Compound, System, Functional, Remark, Solute-induced increase in specific grain boundary resistance [fΩ m²], AR [fΩ m²], Mean electron reflectance [%], Ballistic Landauer conductance per unit area [×10¹⁵ S/m²]
Mn substituting for Co at the Σ9 (221)[1-10] symmetric tilt grain boundary in fluorite CoSi2, 0.79 solute atoms per nm², LDA + Landauer transport, "the same calculation in r2SCAN missed its lab check on pure metals' clean boundaries; a lower, rearranged form isn't counted; what a magnetic solute adds depends strongly on the functional; the functionals differ on the solute's moment; may not be converged; its magnetic state is unsure", -0.2, 1.67, 57.9, 0.3461